Calculated properties

4H-carborundum, Cl–Ti complex (Cl_{C}–Ti_{Si}), 4H polytype, charge 0, spin 1/2, on the quasi-cubic site of C and the quasi-cubic site of Si, about Cs symmetry, nucleus: Ti with 4 C at 1.96 to 2.39 Å, 1 Cl at 2.41 Å and 1 Si at 2.64 Å, part of the defect and with the most spin; PBEsol on HSE06 geometries (remark: transition-metal guests' couplings missed their lab check; the ground state is unsure; much of the isotropic part may be the PAW potential's error; the orbital term is left out, and may be large); ⁴⁷Ti isotropic hyperfine coupling constant 23.3 MHz
tetragonal SrTiO3 in I4/mcm, Ag on Ti's site, charge -1, spin 1, about C1 symmetry, nucleus: Ti with 6 O at 1.84 to 2.06 Å, 3.9 Å from the atom with the most spin, mean of 3 alike; r²SCAN on HSE06 geometries (remark: hardly checked against measurements for such a metal; some of the distortion may be the host's own; in a test radical the isotropic part was over 25% off the all-electron value); ⁴⁷Ti isotropic hyperfine coupling constant -6.61 MHz; axial component of the ⁴⁷Ti hyperfine tensor, (A∥ − a_iso)/2 -1.01 MHz
wurtzite aluminium nitride, Ti–H complex (Ti_{Al}–H_{i}), charge -1, spin 1/2, about Cs symmetry, nucleus: Ti with 1 H at 1.73 Å and 4 N at 1.99 to 2.13 Å, part of the defect and with the most spin; PBEsol on HSE06 geometries (remark: transition-metal guests' couplings missed their lab check; much of the isotropic part may be the PAW potential's error; the orbital term is left out, and may be large); ⁴⁷Ti isotropic hyperfine coupling constant 26.7 MHz
baddeleyite-type hafnium dioxide, Ti–N complex (Ti_{Hf}–N_{i}), charge +2, spin 1/2, about C1 symmetry, nucleus: Ti with 7 O at 1.88 to 2.22 Å and 1 N at 2.59 Å, part of the defect, 2.59 Å from the atom with the most spin; DD-PBE0 on HSE06 geometries (remark: transition-metal guests' couplings missed their lab check); ⁴⁷Ti isotropic hyperfine coupling constant -2.60 MHz; axial component of the ⁴⁷Ti hyperfine tensor, (A∥ − a_iso)/2 -0.38 MHz
rutile titania in P4_2/mnm, Cr replacing Ti (Cr_{Ti}), charge +1, spin 1/2, about C1 symmetry, nucleus: Ti with 6 O at 1.92 to 2.00 Å, 2.96 Å from the atom with the most spin; DD-PBE0 on HSE06 geometries (remark: hardly checked against measurements for such a metal); ⁴⁷Ti isotropic hyperfine coupling constant -7.64 MHz; axial component of the ⁴⁷Ti hyperfine tensor, (A∥ − a_iso)/2 -0.62 MHz
m-zirconium oxide, F–Ti complex (F_{O}–Ti_{Zr}), charge 0, spin 1/2, on the O site with 3 Zr at a mean 2.09 Å, about C1 symmetry, nucleus: Ti with 6 O at 2.03 to 2.27 Å and 1 F at 2.14 Å, part of the defect and with the most spin; HSE (remark: transition-metal guests' couplings missed their lab check; much of the isotropic part may be the PAW potential's error; the orbital term is left out, and may be large); ⁴⁷Ti isotropic hyperfine coupling constant 45.5 MHz
rock-salt magnesia, Ti–vacancy complex (Ti_{Mg}–V_{O}), charge +1, spin 1/2, about C2v symmetry, nucleus: Ti with 5 O at 2.01 to 2.13 Å, part of the defect and with the most spin; r²SCAN on HSE06 geometries (remark: transition-metal guests' couplings missed their lab check; much of the isotropic part may be the PAW potential's error; the orbital term is left out, and may be large; in a test radical the isotropic part was over 25% off the all-electron value); ⁴⁷Ti isotropic hyperfine coupling constant 7.12 MHz
beta-Si3N4 in P63/m, P on Si's site next to Ti on Si's site, charge 0, spin 1/2, about C1 symmetry, nucleus: Ti with 4 N at 1.91 to 1.98 Å, part of the defect and with the most spin; HSE (remark: transition-metal guests' couplings missed their lab check; much of the isotropic part may be the PAW potential's error; the orbital term is left out, and may be large); ⁴⁷Ti isotropic hyperfine coupling constant 31.6 MHz